Simulation summary

- OH-decorated N vacancy near the interface of Si3N4 on an Si(001) substrate, 0.1 Å into the Si from interface 1: TASK (remark: one site in one model; shallow levels aren't counted; the passivant doesn't stay bonded at the defect) single stable charge state over the full range of E_F in the Si gap 0.00 e
- tin on the silicon site near the Si4O5N2/silicon(001) interface, 1.2 Å into the amorphous Si4O5N2 from interface 2, at a site bonded to 1 N + 3 O: DFT-HSE06 (remark: one site in one model; shallow levels aren't counted; includes a wider rearrangement of the stack) single stable charge state over the full range of E_F in the Si gap 0.00 e
- regular Si atom (as a self-trapping site) near the interface of HfO2/SiO2 on Si(110), 0.2 Å into the amorphous HfO2 from interface 3, the second interface of SiO2 with HfO2, at a site bonded to 4 O: DFT-HSE06 (remark: one site in one model; shallow levels aren't counted) single stable charge state over the full range of E_F in the Si gap 0.00 e
- an O vacancy near the interface of Al2O3 on Si(001), 0.5 Å into the amorphous Al2O3 from interface 2, the lower (001) face of Si against Al2O3, at a site bonded to 1 Al + 1 Si: DFT-HSE06 (remark: one site in one model; shallow levels aren't counted) single stable charge state over the full range of E_F in the Si gap 0.00 e
- nitrogen substituting for silicon with added hydrogen close to the interface between HfO2 and Si(001), 2.1 Å into the Si from interface 1, the upper (001) face of Si against HfO2: DFT-r2SCAN (remark: one site in one model; shallow levels aren't counted; includes a wider rearrangement of the stack) single stable charge state over the full range of E_F in the Si gap 0.00 e
- SiO2 on Si(110), Si dangling bond (backed by three Si, a centre of the Pb family) with added Cl near the interface, 0.8 Å into the Si from interface 2: HISS (remark: one site in one model; shallow levels aren't counted; a lower structure may be missing) single stable charge state over the full range of E_F in the Si gap 0.00 e
- Zr on Si's site near the interface of Hf0.5Zr0.5O2/SiO2 on Si(001), 2.5 Å into the amorphous SiO2 from interface 4, the lower (001) face of Si against SiO2, at a site bonded to 4 O: TASK (remark: one site in one model; shallow levels aren't counted) single stable charge state over the full range of E_F in the Si gap 0.00 e